Simulation summary

Task: estimate the r2SCAN+rVV10 result for the reaction Si-C + HF → Si-F + H-C of one molecule with one Si-C bond in amorphous SiOCN (hydrogen content 11 at.%, cell composition Si40O40N18C10H14) (at one 1.88 Å bond picked as typical, with the attacked Si bonded to 2 O, 1 N and 1 C, and the leaving C to 2 H and 2 Si at angles of 106°, 106° and 129° to the bond, before the molecule comes) (remark: the glass is a bond-switching model).
Answer: Bader charge of the attacked Si 3.11 e and Bader charge of the leaving C -1.49 e